Calculations on Nb4C3(11-20) surface (space group R-3m, no. 166) (7.8-Å-thick slab) with DFT (r2SCAN) yield an electron work function of 3.56 eV.

Calculations on a (110) thin film of SrCa2F6 (thickness ≈ 10 Å, indexed as {111} in the underlying cubic cell, Br substituted for the outermost F) with PBE0@PBE yield a calculated band gap of 6.21 eV.

With r2SCAN+rVV10, we obtain for a nanosheet of Bi2Te3 (space group R-3m, no. 166) (2 monolayers) a CBM depth below vacuum of 4.41 eV. Measurements on Bi2Te3 (R-3m) find an electron affinity of 5.2 eV.

With RPBE, we obtain for a neutral F interstitial in ZrVF6 (space group I4/mmm) (32-atom cell, from the pure elements) (remark: doubtful: it includes the strain energy of another functional's geometry) an E_form of -2.95 eV.

Calculations on Zr substituting for Hf in Hf2CN (space group R-3m) (1 in 14) with DFT (PBEsol) yield a substitution energy E_sub of 0.10 eV.

With DFT (r2SCAN), we obtain for gamma-P3N5(100) surface (5.2-Å-thick slab) an electron work function of 6.36 eV.

Calculations on Si substituting for P in Ga4As3P (space group P-43m) (1 in 4) with PET-MAD-S 1.6+D3(BJ) (machine-learned potential) yield a substitution energy E_sub of 1.32 eV.

Calculations on Sc2In(10-10) surface (space group P63/mmc, no. 194) (17.3-Å-thick slab) with DFT (PBEsol) yield a density of states within about 0.2 eV of the Fermi energy of 1.129 states/eV per atom.

With DFT (PBEsol), we obtain for HfZrN2(001) surface (space group I41/amd, no. 141) (6.8-Å-thick slab) a density of states within about 0.2 eV of the Fermi energy of 0.365 states/eV per atom.

Calculations on Cu3Au-type Ag3Au(111) surface (7.2-Å-thick slab) with PW91 (remark: doubtful) yield a density of states within about 0.2 eV of the Fermi energy of 0.496 states/eV per atom.

Calculations on the (110) surface of L10 NiFe (space group P4/mmm) (5.2 Å film) with DFT (PBEsol) yield an electron work function of 4.81 eV.

Calculations on PbCdTe2 (space group Pmn21, no. 31) with DFT (PBE) yield an E_form of -0.34 eV/atom.

Calculations on the (11-20) surface of SrZn2AsSb (space group P3m1) (6.5 Å film) with DFT (PBEsol) yield an IP of 3.85 eV.

Calculations on a nanosheet of TaIrS4 (space group Pmn21, no. 31) (2 monolayers) with PBE0@PBE (remark: doubtful: the step to a band edge, which was taken from another method's bands, may not hold here) yield a CBM depth below vacuum of 4.70 eV.

With vdW-DF-cx, we obtain for Sn_Sb (next to 2 Se and 4 Te) in a sheet of ScBiSb2Se3Te3 (1-in-4 replacement) (remark: doubtful) a net spin magnetic moment per cell of 0.284 μB and a maximum site-projected spin moment of 0.042 μB.

With DFT (PBE), we obtain for Al3P2As (space group Pmn21, no. 31) a static relative permittivity of 10.8.